Task: estimate the DFT (r2SCAN) result for Tl2Mg5 [Ibam].
Answer: elastic shear modulus 20 GPa and Young's modulus (Y) 51 GPa

Q: What does DFT (r2SCAN) give for TaSc5C4 [C2/m]?
A: The elastic shear modulus is 99 GPa and the Young's modulus (Y) is 238 GPa.

Task: estimate the DFT (r2SCAN) result for RhSc3O [Cmcm].
Answer: elastic shear modulus 44 GPa and Young's modulus (Y) 119 GPa

Q: What does r²SCAN+U give for AlMnBiO5 [Pbam]?
A: The elastic shear modulus is 92 GPa and the Young's modulus (Y) is 236 GPa.

Task: estimate the r²SCAN+rVV10 result for Ba2Bi2O5 [P21/c].
Answer: elastic shear modulus 27 GPa and Young's modulus (Y) 69 GPa

Q: What does DFT (r2SCAN) give for V4Sr4O11 [Cmmm]?
A: The elastic shear modulus is 92 GPa and the Young's modulus (Y) is 230 GPa.

Q: What does DFT (r2SCAN) give for Co5Ta3B2 [P4/mbm]?
A: The elastic shear modulus is 140 GPa and the Young's modulus (Y) is 355 GPa.

Task: estimate the DFT (r2SCAN) result for Ga2Si2O7 [C2/c].
Answer: elastic shear modulus 72 GPa and Young's modulus (Y) 182 GPa

Q: What does r²SCAN+rVV10 give for arsenopyrite-type RuSbTe [P2_1/c]?
A: The elastic shear modulus is 83 GPa and the Young's modulus (Y) is 203 GPa.

Q: What does DFT (r2SCAN) give for BiBaSe3 [P2_12_12_1]?
A: The elastic shear modulus is 16 GPa and the Young's modulus (Y) is 41 GPa.

Q: What does DFT (r2SCAN) give for Ga4PtCe [Cmcm]?
A: The elastic shear modulus is 47 GPa and the Young's modulus (Y) is 121 GPa.

Q: What does r²SCAN+rVV10 give for ordered GaSe0.5S0.5 [Pnma]?
A: The elastic shear modulus is 20 GPa and the Young's modulus (Y) is 51 GPa.

Q: What does r²SCAN+U give for Ti5Fe7O18 [P1]?
A: The elastic shear modulus is 71 GPa and the Young's modulus (Y) is 189 GPa.

Q: What does DFT (r2SCAN) give for Sr2YTaO6 (strontium yttrium tantalate) [Fm-3m]?
A: The elastic shear modulus is 65 GPa and the Young's modulus (Y) is 171 GPa.

Q: What does r²SCAN+rVV10 give for In4GeS4 [Pa-3]?
A: The elastic shear modulus is 19 GPa and the Young's modulus (Y) is 49 GPa.

Q: What does DFT (PBEsol) give for Zn2AcCa [Fm-3m]?
A: The elastic shear modulus is 25 GPa and the Young's modulus (Y) is 62 GPa.

Q: What does DFT (r2SCAN) give for Th5Cu6 [Cmmm]?
A: The elastic shear modulus is 27 GPa and the Young's modulus (Y) is 73 GPa.

Q: What does DFT (r2SCAN) give for Ni3Mg2Si Laves phase?
A: The elastic shear modulus is 83 GPa and the Young's modulus (Y) is 208 GPa.

Q: What does DFT (r2SCAN) give for NbSi [Pnma]?
A: The elastic shear modulus is 103 GPa and the Young's modulus (Y) is 262 GPa.

Task: estimate the r²SCAN+rVV10 result for AlInAg2Te4 [I-4].
Answer: elastic shear modulus 15 GPa and Young's modulus (Y) 41 GPa

Q: What does r²SCAN+rVV10 give for NiSr2 [Pnma]?
A: The elastic shear modulus is 11 GPa and the Young's modulus (Y) is 26 GPa.

Q: What does r²SCAN+rVV10 give for Nb2AgTe4 [Pm]?
A: The elastic shear modulus is 24 GPa and the Young's modulus (Y) is 63 GPa.

Task: estimate the DFT (r2SCAN) result for wurtz-stannite MgCu2SiS4.
Answer: elastic shear modulus 31 GPa and Young's modulus (Y) 83 GPa

Q: What does DFT (r2SCAN) give for Ni2ZrYP2 [P-3m1]?
A: The elastic shear modulus is 91 GPa and the Young's modulus (Y) is 228 GPa.

Q: What does r²SCAN+U give for V2CuCaO7 [P2_1/c]?
A: The elastic shear modulus is 22 GPa and the Young's modulus (Y) is 53 GPa.

Task: estimate the r²SCAN+U result for Li2Cr3SbO8 [P63mc].
Answer: elastic shear modulus 89 GPa and Young's modulus (Y) 227 GPa

Q: What does DFT (r2SCAN) give for CsBiMo2O8 [P2/c]?
A: The elastic shear modulus is 9 GPa and the Young's modulus (Y) is 25 GPa.

Task: estimate the DFT (r2SCAN) result for Tc2Cr3InSe8 [R-3m].
Answer: elastic shear modulus 25 GPa and Young's modulus (Y) 68 GPa

Q: What does DFT (r2SCAN) give for Ti5ScN4 [C2/m]?
A: The elastic shear modulus is 134 GPa and the Young's modulus (Y) is 330 GPa.

Task: estimate the DFT (r2SCAN) result for AlGaCu2Te2S2 [C2].
Answer: elastic shear modulus 31 GPa and Young's modulus (Y) 80 GPa

Task: estimate the DFT (r2SCAN) result for Ga3CuSr2 [Fmmm].
Answer: elastic shear modulus 27 GPa and Young's modulus (Y) 68 GPa

Q: What does r²SCAN+rVV10 give for Pb4SiS6 [Cc]?
A: The elastic shear modulus is 12 GPa and the Young's modulus (Y) is 32 GPa.